Crystal & Case & Functional & Remark & ΔE(F_i) relative to the most stable F state there [eV] \\
\hline
F diffusion along the coincidence interface of Cu(111) with N-terminated WC-type TaN(0001) & matched at 4:3 surface cells, rotated by 30°, TaN strained by -0.6% and -0.6% & RPBE & the same calculation in r2SCAN missed its lab check; an idealized interface; some host atoms leave their sites in the lowest form & 1.26 \\
F interface diffusion at the Ir(111) ∥ α-quartz SiO₂(0001) CSL interface (O-terminated) & 13:4 lattice match, 13.9° rotation, strains of -0.4% and -0.4% in SiO₂ & PBEsol & the same calculation in r2SCAN missed its lab check; an idealized interface; metastable, as the host can rebuild around the defect; some host atoms leave their sites in the lowest form; the defect probably lies lower away from the interface & 0.00 \\